Computed values

* trigonal Si₅C₃ (P3m1, #156), (112̄0) facet, slab thickness = 4.8 Å: non-SCC DFTB (tight binding) E_surf 1.4 J/m2
* tetragonal BaSr₂Zn (P4mm, #99), (110) facet, slab thickness = 8.5 Å: PET-OMAD-S (machine-learned potential) E_surf 0.3 J/m2
* tetragonal IrB (P4/nmm, #129), (100) facet, slab thickness = 12.8 Å: HSE (remark: doubtful: it includes the strain energy of another functional's geometry) E_surf 2.6 J/m2
* tetragonal ScHfCu (I4mm, #107), (110) facet, slab thickness = 8.9 Å: BLYP (remark: doubtful: it includes the strain energy of another functional's geometry) E_surf 1.2 J/m2
* rhombohedral FrLuSe₂ (R3̄m, #166), (112̄0) facet, slab thickness = 8.2 Å: HSE12s (remark: doubtful: it includes the strain energy of another functional's geometry) E_surf 0.4 J/m2
* AuCuIn (I4mm), (110) surface, 9.6 Å film: GGA-PBEsol E_surf 0.6 J/m2
* tetragonal Ca₂Mg₃Y (P4/mmm, #123), (110) facet, slab thickness = 5.4 Å: GGA-PBEsol E_surf 0.7 J/m2
* Ti2N (P-31m), (10-11) surface, 6.5 Å film: r2SCAN+D3(BJ) E_surf 2.9 J/m2
* orthorhombic Sc₅TiIn₆ (Immm, #71), (001) facet, slab thickness = 6.6 Å: r²SCAN E_surf 1.1 J/m2
* orthorhombic AgHS (Ama2, #40), (110) facet, slab thickness = 6.5 Å: LDA (remark: doubtful: it includes the strain energy of another functional's geometry) E_surf 0.3 J/m2
* monoclinic Rb₂AgCl₇ (C2/m, #12), (100) facet, slab thickness = 10.0 Å: rev-vdW-DF2 (remark: doubtful: it includes the strain energy of another functional's geometry) E_surf 0.2 J/m2
* orthorhombic Nb₄Pt (Fmmm, #69), (100) facet, slab thickness = 3.4 Å: SevenNet-l3i5 (machine-learned potential) E_surf 1.8 J/m2